We ran r²SCAN on MnP-type AsMo and found that its reflectance (450 nm) is 50 %, its reflectance (550 nm) is 44 %, its reflectance (633 nm) is 51 % and its reflectance (650 nm) is 52 %.
When Br₆In₂KTi [P1̄, triclinic] is calculated with r²SCAN+U+rVV10, the electron effective mass is 3.60 electron masses.
We ran r²SCAN on Ca₂GeRh₄Sb₃ [P4̄m2, tetragonal] and found that its volume is 20.3 Å³ per atom.
We ran r²SCAN on In₅Rh₆Ta [Cmmm, orthorhombic] and found that its elastic constant (C44) is 88.6 GPa, its elastic constant (C55) is 82.8 GPa and its elastic constant (C66) is 84.8 GPa.
When CuRh₂Sr [R3m, rhombohedral] is calculated with r²SCAN, the field gradient Vzz (Sr) is -8.90 ×10²¹ V/m², the field gradient's asymmetry (Sr) is 0.00, the quadrupole coupling size (Sr) is 65.6 MHz, the highest NQR line (Sr) is 10.9 MHz, the field gradient Vzz (Cu) is 4.43 ×10²¹ V/m² and the field gradient's asymmetry (Cu) is 0.00.
We ran r²SCAN + SOC on C₁₂H₈CdN₁₀S₂ [Aea2, orthorhombic] and found that its valence spin splitting is 2 meV and its conduction spin splitting is 0.00 meV.
We ran r²SCAN on AuCuGa₂ [Imm2, orthorhombic] and found that its states at the Fermi level per eV per atom of its element (Cu 3d) is 0.088, its states at the Fermi level per eV per atom of its element (Au 5d) is 0.075, its states at the Fermi level per eV per atom of its element (Ga 4s) is 0.085 and its states at the Fermi level per eV per atom of its element (Ga 4p) is 0.27.
We ran r²SCAN+rVV10 on the 237Np Mössbauer spectrum of Tl2Np2PuS6 [C2/m] and found that its isomer shift against NpAl2 (Np) is 12 mm/s.
We ran r²SCAN on Al₂₀CeCr₂ [Fd3̄m, cubic] and found that its electrons per atom (filled shells, Al 3p) is 2.1 and its band centre from the Fermi level (filled shells, Al 3p) is -4.31 eV.
We ran r²SCAN on Au₅Ba₁₂In [Immm, orthorhombic] and found that its states at the Fermi level is 0.72 per eV per atom.
When Li2TlMnCl8 [P-1] is calculated with r²SCAN+U, the magnetic moment is 0.33 μB per atom.
When C8H7KS2 [P21/c] is calculated with r²SCAN+rVV10, the field gradient Vzz (K) is 0.79 ×10²¹ V/m², the field gradient's asymmetry (K) is 0.64, the quadrupole coupling size (K) is 1.16 MHz and the highest NQR line (K) is 0.616 MHz.
We ran r²SCAN on La4Cd3In [R-3m] and found that its mean Bader charge (La) is 1.17 e, its mean Bader charge (Cd) is -1.09 e and its mean Bader charge (In) is -1.39 e.
We ran r²SCAN on EuPd₂Th [P2₁/m, monoclinic] and found that its mean Bader charge (Eu) is 1.22 e, its mean Bader charge (Th) is 1.60 e and its mean Bader charge (Pd) is -1.41 e.
We ran r²SCAN on AlBa₃Ge₂In [Imm2, orthorhombic] and found that its resistivity times mean free path along worst axis is 456 ×10⁻¹⁶ Ω m².
We ran r²SCAN on TaVMn2 [Pmma] and found that its nearest neighbours (V–Mn) is 2.54 Å and its nearest neighbours (Ta–Mn) is 2.59 Å.
When Ir₄NaP₁₂ [Im3̄, cubic] is calculated with r²SCAN, the absorption of a small sphere in water (400 to 700 nm) is 2.0 μm²/μm³ and the absorption of a small sphere in water (700 to 1350 nm) is 1.9 μm²/μm³.
When PbUTaS6 [P-31c] is calculated with r²SCAN+rVV10, the field gradient Vzz (Pb) is -2.55 ×10²¹ V/m², the field gradient's asymmetry (Pb) is 0.01, the field gradient Vzz (Ta) is -6.06 ×10²¹ V/m², the field gradient's asymmetry (Ta) is 0.00, the quadrupole coupling size (Ta) is 465 MHz and the highest NQR line (Ta) is 99.6 MHz.
We ran r²SCAN on Ni₅TiZn₄ [P4/mmm, tetragonal] (remark: metallic, and in good metals electrons carry most of the heat) and found that its bulk over shear modulus is 2.83, its longitudinal sound speed is 5.44 km/s, its transverse sound speed is 2.67 km/s, its mean sound speed is 3.00 km/s, its Debye temperature is 391 K and its minimum lattice thermal conductivity is 1.2 W/(m K).
We ran r²SCAN+rVV10 on KAcSeS [R3m] and found that its electron mass (in the ab plane) is 0.56 m_e and its electron mass (along c) is 0.63 m_e.
We ran HSE06 on Cd₂NaO₄Y [I4/mmm, tetragonal] and found that its computed band gap is 1.96 eV.
We ran r²SCAN on C₃Cs₄O₁₁U [C2/c, monoclinic] and found that its bulk over shear modulus is 2.33, its longitudinal sound speed is 2.93 km/s, its transverse sound speed is 1.53 km/s, its mean sound speed is 1.71 km/s, its Debye temperature is 191 K and its minimum lattice thermal conductivity is 0.47 W/(m K).
We ran HSE06 on Sr3Th2NpN6 [C2/m] and found that its computed band gap is 1.27 eV.
When Na₃Np₂PuSe₆ [C2/m, monoclinic] is calculated with r²SCAN+rVV10 shifted to the HSE06 gap, the refractive index at 589 nm (at 5° from a) is 2.22, the refractive index at 589 nm (along b) is 2.39 and the refractive index at 589 nm (nearly perpendicular to the ab plane) is 2.41.
We ran r²SCAN on Ag₃C₆FeN₆ [P3̄1m, trigonal] and found that its nearest neighbours (C–N) is 1.16 Å, its nearest neighbours (Fe–C) is 1.90 Å and its nearest neighbours (Ag–N) is 2.03 Å.
When BaGa2Sn3 [P6/mmm] is calculated with r²SCAN, the volume is 28.3 Å³ per atom.
We ran HSE06 on Tl2FeHfO6 [R3] and found that its computed band gap is 0.25 eV.
We ran r²SCAN on AgCl₂F₄Pt [C2/m, monoclinic] and found that its volume is 16.3 Å³ per atom.
When SrNi2TeO6 [R3] is calculated with r²SCAN+U, the nearest neighbours (Te–O) is 1.92 Å, the nearest neighbours (Ni–O) is 2.04 Å and the nearest neighbours (Sr–O) is 2.39 Å.
We ran r²SCAN+U on SnWF5 [C2/c] and found that its electrons per atom (filled shells, F 2p) is 5.6 and its band centre from the valence band top (filled shells, F 2p) is -5.23 eV.
When YScSe3 [C2/m] is calculated with r²SCAN+rVV10, the bulk over shear modulus is 1.52, the longitudinal sound speed is 4.48 km/s, the transverse sound speed is 2.65 km/s, the mean sound speed is 2.94 km/s, the Debye temperature is 296 K and the minimum lattice thermal conductivity is 0.62 W/(m K).
We ran r²SCAN on Y2PtS [R-3m] and found that its mean Bader charge (Y) is 1.82 e, its mean Bader charge (Pt) is -2.08 e and its mean Bader charge (S) is -1.56 e.